Calculated properties

| crystal | symmetry | case | theory | remark | result |
|---|---|---|---|---|---|
| Zn3PdRh2 | P4/mmm, #123 | - | DFT-r2SCAN | - | average volume per atom 13.5 Å³ per atom |
| Cd4S2SeTe | I-42m, #121 | - | SevenNet-l3i5 (machine-learned potential) | - | lowest Γ-point phonon frequency excluding acoustic modes (imaginary reported as negative) 44.40 cm-1 |
| PtCr | P4/mmm, #123 | - | r2SCAN-L | not the ground state | average volume per atom 13.7 Å³ per atom |
| LaAu2ZnGa | I-4m2 | - | optB86b-vdW | - | formation energy -0.62 eV/atom |
| InAgPdCo | Pmmm, #47 | under +3% shear between [001] and [010] | PBEsol+DMFT | - | largest long-lived d-shell local moment in the paramagnetic state 1.637 Bohr magnetons; largest instantaneous d-shell moment m_inst 1.856 Bohr magnetons; quasiparticle mass renormalization 7.393 |
| LaO2 | Fm-3m, #225 | - | PET-OMat-S (machine-learned potential) | - | total-energy difference E − E_Immm 179.8 meV atom⁻¹ |
| SrTiO3 | R-3 | +3% biaxial strain in the (10-10) plane | DFT-PBEsol | - | E_strain 14.23 meV atom⁻¹; ⟨σ∥⟩ (tension positive) 5.672 GPa |
| Hg7S6Se | R3m | - | DFT-r2SCAN | - | lowest Γ-point phonon frequency excluding acoustic modes (imaginary reported as negative) 13.96 cm-1 |
| SnAuSb | P3m1, #156 | - | WC | - | near-Fermi-level density of states (DOS, window half-width ≈ 0.2 eV) 0.443 states/eV per atom; average Fermi velocity 11.10 10⁵ m/s |
| RhInNa2Cl6 | R3, #146 | - | optB88-vdW | - | net magnetization 0.20 μB per atom |
| chalcopyrite MgGeAs2 | - | - | PET-OMAD-S (machine-learned potential) | - | average volume per atom 24.6 Å³ per atom |
| AlGaPd2Zn4 | P-6m2, #187 | - | DFT-r2SCAN | - | formation energy -0.37 eV/atom |